| formula | space group | functional | result |
|---|---|---|---|
| MgAl₂TeSe₃ | #1 | r2SCAN+rVV10 | band centre from the valence band top (filled shells, Se 4p) -2.27 eV |
| Rb₃Sb₂Br₉ | #14 | r2SCAN+rVV10 | band centre from the valence band top (filled shells, Br 4p) -2.25 eV |
| potassium copper hafnium sulfide KCuHfS₃ | #63 | r2SCAN | band centre from the valence band top (filled shells, S 3p) -3.45 eV |
| lanthanum gold indium selenide La₂AuInSe₅ | #36 | r2SCAN+rVV10 | band centre from the valence band top (filled shells, In 5s) -6.16 eV; electrons per atom (filled shells, In 5p) 1.6; electrons per atom (filled shells, Se 4p) 4.6; band centre from the valence band top (filled shells, Se 4p) -2.47 eV |
| BaLaCuTeSe₂ | #62 | r2SCAN+rVV10 | band centre from the valence band top (filled shells, Se 4p) -2.74 eV |
| rubidium lithium thallium bromide RbLi₂TlBr₆ | #146 | r2SCAN+rVV10 | band centre from the valence band top (filled shells, Br 4p) -1.19 eV |
| CsCaBiCl6 | P312 | r2SCAN+rVV10 | band centre from the valence band top (filled shells, Cl 3p) -1.43 eV |
| RbLiSnCl4 | P21/m | r2SCAN+rVV10 | band centre from the valence band top (filled shells, Cl 3p) -2.05 eV |
| USe2Br2 | C2/m | r2SCAN+rVV10 | band centre from the valence band top (filled shells, Br 4p) -2.97 eV |
| LaRhS3 | Pnma | r2SCAN | band centre from the valence band top (filled shells, S 3p) -3.33 eV |
| spinel CdIn₂Se₄ | - | r2SCAN+rVV10 | band centre from the valence band top (filled shells, Se 4p) -1.95 eV |
| Sb₃PoBr₇ | #8 | r2SCAN+rVV10 | band centre from the valence band top (filled shells, Br 4p) -2.53 eV |